{"formula": "Mg:ZrO₂ in the antipolar Pbca phase, 3.12 cation% Mg, with compensating V_O on 1.56% of O sites", "case": "polar-phase (001) in-plane lattice, ε∥ = -3%, this phase in its lowest-energy epitaxial orientation, single quasirandom Zr₃₁MgO₆₃ supercell", "xc": "r²SCAN", "remark": "not checked against measurements", "energy above the polar Pca2_1 film [meV per formula unit]": -76.5}
{"formula": "TaN (tantalum mononitride)", "sg": "P6̄m2", "case": "one F atom captured by the N monovacancy, F coordinated by 6 Ta and 8 N", "xc": "r²SCAN", "remark": "rough, from a coarse k-mesh", "defect relaxation volume [Å3]": 3.0}
{"formula": "Ru_i in amorphous ZrO₂", "case": "net charge 0, mean of the cells", "xc": "r2SCAN+rVV10 on r2SCAN geometries", "remark": "not checked against measurements; a learned potential made the glass; an electronic state is unsure", "ΔE‡ for 10 Å migration from the lowest-energy site [eV]": 2.47}
{"formula": "gas-phase ligand-exchange reaction RhCl(CO)₂ + BH₃ → RhH(CO)₂ + BH₂Cl", "xc": "transition-state theory with Eckart tunneling on ωB97M-V//ωB97X-D3(BJ)", "remark": "not checked against measurements; in ωB97M-V at 300 °C it's limited by collisions, so only an upper bound; overstated, as the saddle lies below the reactants; the pair may be trapped as a complex", "log10 k at 100 °C (high-pressure limit, k in cm³ molecule⁻¹ s⁻¹)": -9.2, "log10 k at 200 °C (high-pressure limit, k in cm³ molecule⁻¹ s⁻¹)": -9.2, "log10 k at 300 °C (high-pressure limit, k in cm³ molecule⁻¹ s⁻¹)": -9.1, "log10 k at 400 °C (high-pressure limit, k in cm³ molecule⁻¹ s⁻¹)": -9.1}
{"formula": "isolated system of two neutral lithium atoms", "case": "lowest-energy state found, zero impact parameter, as a function of c.m. collision energy", "xc": "scalar-relativistic PBE0", "remark": "not checked against measurements", "minimum approach distance at an energy of 1 eV [Å]": 1.657, "minimum approach distance at an energy of 3 eV [Å]": 1.320, "minimum approach distance at an energy of 10 eV [Å]": 0.855, "minimum approach distance at an energy of 30 eV [Å]": 0.594, "minimum approach distance at an energy of 100 eV [Å]": 0.3658, "minimum approach distance at an energy of 300 eV [Å]": 0.1962}
{"formula": "pristine Ru(0001)", "case": "Cl atom (in C2H6ClSi; bonded to Si, and to Ru of the surface) of reacted SiMe2Cl2 (split into C2H6ClSi (on Ru) and Cl (on Ru)), surface concentration Γ = 0.99 nm⁻²", "xc": "r2SCAN ΔSCF on r2SCAN+rVV10 geometries", "remark": "not checked against measurements; other products may be lower", "core-level Cl 2p3/2 binding-energy shift (relative to Cl bonded to Si in gaseous SiMe2Cl2, after adding the adsorbate-free surface's work function) [eV]": -1.82, "initial-state part of the Cl 2p3/2 shift (relative to Cl bonded to Si in gaseous SiMe2Cl2, after adding the adsorbate-free surface's work function) [eV]": 1.11, "final-state (screening) part of the Cl 2p3/2 shift (relative to Cl bonded to Si in gaseous SiMe2Cl2, after adding the adsorbate-free surface's work function) [eV]": -2.93}
{"formula": "bare W(110) surface", "case": "reaction [C4H7O]* + Mo(PhEt)2 → [C4H7O]Mo(PhEt)* + PhEt (Mo(PhEt)2 = bis(ethylbenzene)molybdenum) at a full inhibitor layer of butanal (bound by butanal → C4H7O* + ½ H2; 4.0 per nm²), less one molecule per cell,, 1.48 nm² supercell, gas pressure 10 Pa", "xc": "transition-state theory on rev-vdW-DF2//r2SCAN+rVV10", "remark": "not checked against measurements; from a constrained structure, not a true saddle; the true top may be higher; with estimated vibrations", "log10 of the net rate per site in s⁻¹ at 150 °C, ignoring competing reactions": -11.6, "log10 of the net rate per site in s⁻¹ at 250 °C, ignoring competing reactions": -10.0, "log10 of the net rate per site in s⁻¹ at 350 °C, ignoring competing reactions": -8.8}
{"formula": "h-Al₂Ti", "case": "averaged over crystallographic orientations, no grain boundaries, Fuchs-Sondheimer p = 0, b > a", "xc": "r2SCAN + a Boltzmann size-effect model", "remark": "not checked against measurements; its bulk resistivity comes from a calculation that missed its lab check", "electrical resistivity at T = 295 K for a square cross-section interconnect line with 5 nm width [micro-ohm cm]": 55.8, "electrical resistivity at T = 295 K for a square cross-section interconnect line with 10 nm width [micro-ohm cm]": 36.1, "electrical resistivity at T = 295 K for a square cross-section interconnect line with 20 nm width [micro-ohm cm]": 26.1, "electrical resistivity at T = 295 K for a square cross-section interconnect line with 50 nm width [micro-ohm cm]": 20.3}
{"formula": "bcc W(100) under a thin melt-quenched TiN layer", "case": "layer of 44 atoms per nm², mean of 2 samples, 161 Å² surface cell", "xc": "r2SCAN + Boltzmann transport", "remark": "this method missed its lab check; a learned potential made the layer; the bare face reconstructs in this cell; so thin a layer can crystallize, which makes the result depend on the cell; a lower electronic state was found but not used", "complement of the specularity parameter, 1 - p (0 for specular scattering)": 0.751, "excess resistivity × film thickness per surface, thick-film limit [μΩ cm nm]": 14.60}
{"formula": "monoclinic HfO₂ (1̄11), hydroxylated to 2.3 terminal and 2.3 bridging OH per nm², with 3.1 HCl adsorbed per nm²", "case": "reaction HCl(g) → HCl(surface, split or whole), 1.31 nm² surface cell", "xc": "(RPA+rSE)@PBEsol//r2SCAN+rVV10", "remark": "not checked against measurements; a rebuilt layer, which a real surface needn't reach; rSE may overbind here", "integral reaction energy at this coverage, averaged from zero coverage [eV]": -1.60}
{"formula": "amorphous Ta₂O₅ film surface with an areal OH density of 4.7/nm²", "case": "reaction O-H* + HfI4 → O-HfI3* + HI, 1.27 nm² supercell", "xc": "optB88-vdW//r2SCAN+rVV10", "remark": "not checked against measurements; one patch of a glass that a learned potential made; the slab has a lower form", "reaction energy to the adsorbed products, relative to the separated reactants [eV]": -2.23, "ΔEr for non-interacting reactants going to non-interacting products [eV]": -1.66, "reaction energy for desorption of the gaseous product [eV]": 0.57}
{"formula": "the first intermediate in the aqueous cleavage of the Si-N bond of Si(NH2)F2-N(SiH3)2 (a cluster model of silicon nitride) by H3PO4", "case": "3 further explicit waters, etchant at 1 mol/L, associative path; at this point: adduct", "xc": "ωB97M-V/SMD//B3LYP-D4", "Wiberg bond index of the Si–N bond to the leaving group": 0.74, "q_IAO(central Si) [e]": 1.85, "IAO-derived partial atomic charge on the N being displaced [e]": -1.32, "Si-O Wiberg bond order (new bond)": 0.59}